Computed values

Q: What does PET-OMAD-S (machine-learned potential) give for SnSi2Ge3 (Imm2)?
A: The formation energy is 0.0 eV/atom.

Q: What does r2SCAN give for Al5In3Ga4As12 (P1) (remark: doubtful: it includes the strain energy of another functional's geometry)?
A: The formation energy is -0.5 eV/atom.

Q: What does PBE+D3(BJ) give for LiPN2 (I-42d) (remark: doubtful: it includes the strain energy of another functional's geometry)?
A: The formation energy is -1.0 eV/atom.

Q: What does PBEsol give for tetragonal ordered Hf$_{0.75}$Ti$_{0.25}$C (P4/mmm)?
A: The formation energy is -0.9 eV/atom.